When the band of the Si-O stretch of OH bonded to Hf and Si (one mode per cell) at the reacting site before the step O-HfCl3* + MeOH → O-HfCl2(OMe)* + HCl (earlier: HfCl4 binds at O-H and loses Cl as HCl) on α-cristobalite SiO2(101) with 4.9 single silanols per nm² (1.6 nm² cell) is calculated with r2SCAN+rVV10 (remark: such values missed their lab check in r2SCAN+rVV10; less sure, as it couples to atoms that were held), the harmonic wavenumber is 830 cm-1 and the harmonic wavenumber with D in place of H is 808 cm-1.